Calculated properties

At the DFT (PBEsol) level, Br2Cs2F4Ge (space group #139) (window: 120 400) shows a maximum zone-center phonon frequency without the nonanalytic correction of 554 1/cm.

According to r²SCAN+rVV10, Br3LiMg (space group #148) has a maximum zone-center phonon frequency without the nonanalytic correction of 309 1/cm, a phonon frequency ω of the strongest Raman-active mode with 120 < ω < 400 cm⁻¹ of 148 1/cm, a differential Raman cross-section per unit volume of the most intense peak between 120 and 400 cm⁻¹ of 63.8 10⁻⁹ per cm and steradian, a total Raman dS/dΩ (non-LO modes, 120–400 cm⁻¹) of 69.7 10⁻⁹ per cm and steradian and an area of the dominant Raman band in the 120–400 cm⁻¹ window normalised to the whole-spectrum area of 75 %.

At the r2SCAN meta-GGA level, H3HfIr (space group #63) shows a maximum zone-center phonon frequency without the nonanalytic correction of 1818 1/cm, a lowest optical phonon frequency of 79 1/cm and a frequency of H vibrating in phase with its periodic images of 1098 1/cm.

At the r2SCAN meta-GGA level, CuH4InRb2 (space group #38) shows a maximum zone-center phonon frequency without the nonanalytic correction of 1696 1/cm.

At the r2SCAN meta-GGA level, AlFNaO4V (space group #15) shows a maximum zone-center phonon frequency without the nonanalytic correction of 946 1/cm, a phonon frequency ω of the strongest Raman-active mode with 700 < ω < 1400 cm⁻¹ of 923 1/cm, a differential Raman cross-section per unit volume of the most intense peak between 700 and 1400 cm⁻¹ of 209.7 10⁻⁹ per cm and steradian, a total Raman dS/dΩ (non-LO modes, 700–1400 cm⁻¹) of 254.4 10⁻⁹ per cm and steradian and an area of the dominant Raman band in the 700–1400 cm⁻¹ window normalised to the whole-spectrum area of 44 %.

According to r²SCAN+rVV10, BrFGe (space group #19) has a maximum zone-center phonon frequency without the nonanalytic correction of 439 1/cm, a phonon frequency ω of the strongest Raman-active mode with 120 < ω < 400 cm⁻¹ of 199 1/cm, a differential Raman cross-section per unit volume of the most intense peak between 120 and 400 cm⁻¹ of 1089.3 10⁻⁹ per cm and steradian, a total Raman dS/dΩ (non-LO modes, 120–400 cm⁻¹) of 1600.9 10⁻⁹ per cm and steradian and an area of the dominant Raman band in the 120–400 cm⁻¹ window normalised to the whole-spectrum area of 38 %.

At the r2SCAN meta-GGA level, C4Th (space group #12) shows a maximum zone-center phonon frequency without the nonanalytic correction of 1311 1/cm, a lowest optical phonon frequency of 84 1/cm and an RMS phonon frequency of 652 1/cm.

According to r2SCAN meta-GGA, NaCl-type CoH has a maximum zone-center phonon frequency without the nonanalytic correction of 878 1/cm, a lowest optical phonon frequency of 878 1/cm and a frequency of H vibrating in phase with its periodic images of 871 1/cm.